crystal & system & functional & remark & minimum nonbonded Xe(ads)···Cl(surf) distance [Å] & maximum adsorption-induced Xe–F bond length change [Å] \\
\hline
XeF$_{2}$/Si(100)-(2×1)-Cl (one Cl bonded to each dimer atom) & molecular adsorbate, areal density 0.85 nm⁻² & r²SCAN+rVV10 & at best metastable, as a reacted form is lower in r2SCAN+rVV10 & 3.66 & 0.047 \\